Calculated properties

a mean-field microkinetic model on RPBE//rev-vdW-DF2 (worse than guessing on published processes) predicts that AB-type thermal ALD of Cu on Cu(111) (A = [CuI]3, B = (CH3)2NNH2) (doses: 10 Pa for 2 s then 100 Pa for 10 s, with 5 s purges) (remark: this model missed its lab check; growth may be false or begin too cold, as the functionals may put it too far downhill; no growth of Cu) has a net Cu loading per cycle at T = 100 °C of 0.00 atoms/nm² and a net Cu loading per cycle at T = 200 °C of 0.00 atoms/nm².